* Bi₄In₂S₉ in No. 165: HSE06 with spin–orbit coupling undoped Seebeck coefficient at 600 K -194 μV K⁻¹, undoped Seebeck coefficient at 900 K -119 μV K⁻¹
* zinc metasilicate (ZnSiO₃) in No. 61: r2SCAN meta-GGA (remark: without LO-TO splitting) highest-frequency Γ mode without LO–TO splitting 1114 cm^-1